DFT results

Task: estimate the PBEsol result for Sc4Ta3NbO16 (space group C2).
Answer: ΔHf -3.2 eV per atom

Task: estimate the r2SCAN+rVV10 result for Ba4Co (space group Pm-3m) (remark: doubtful: it includes the strain energy of another functional's geometry).
Answer: ΔHf 0.3 eV per atom

Q: What does SevenNet-l3i5 (machine-learned potential) give for Y4NO3 (space group Pm-3m)?
A: The ΔHf is -2.6 eV per atom.

Q: What does PET-OMAD-S (machine-learned potential) give for Hf3Zr2WN6 (space group P3m1)?
A: The ΔHf is -1.6 eV per atom.